SrMnZrN3, (110) thin film, about 9 Å thick (on the ordered crystal's own axes), with Pb for the outermost Sr
functional: GGA-PBEsol
work function: 3.70 eV

Ti2Rh6B (space group Fm-3m), (111) surface, 4.5 Å film
functional: r²SCAN
work function: 5.03 eV

Fe7Ni2, (0001) thin film, about 7 Å thick ({111} on the underlying cubic axes), with Co for the outermost Fe
functional: HISS
work function: 3.95 eV

Hf4AuS8 (space group F-43m, #216), (001) surface, 15.6 Å film
functional: MS-PBEl
work function: 4.34 eV

Nb4W3 (space group Cm, #8), (010) surface, 8.0 Å film
functional: HSE
work function: 3.81 eV

Ir4Cu (space group I4/m, #87), (101) surface, 6.4 Å film
functional: r²SCAN+SOC
work function: 4.90 eV

La2Sc (space group R32, #155), (10-10) surface, 5.3 Å film
functional: GGA-PBEsol
work function: 3.15 eV

BaZn2Sb2 (space group P4/nmm), (100) surface, 12.6 Å film
functional: BLYP
work function: 3.36 eV

Sc2Ti2Sn2O (space group I4/mmm), (100) surface, 10.3 Å film
functional: HSE
work function: 3.78 eV

CoCuAl (space group P21/m, #11), (100) surface, 15.4 Å film
functional: HSE03
work function: 4.45 eV

CuIn3 (space group P21/m, #11), (010) surface, 15.8 Å film
functional: HSE
work function: 4.10 eV

Ca4AuZn (space group P4/mmm, #123), (110) surface, 10.3 Å film
functional: r²SCAN+D3(BJ)-ATM
work function: 2.92 eV